Simulation summary

BaSrPBr (R3m) was studied in DFT (PBEsol) (remark: doubtful), where its hole mass (harmonic mean over directions) equals 1.424 m_e.

A two-dimensional (2D) nanosheet of La$_{2}$GeI$_{2}$ (R$\bar{3}$m) (number of layers: 1) was studied in rVV10 (remark: doubtful), where its hole mass (harmonic mean over directions) equals 0.318 m_e.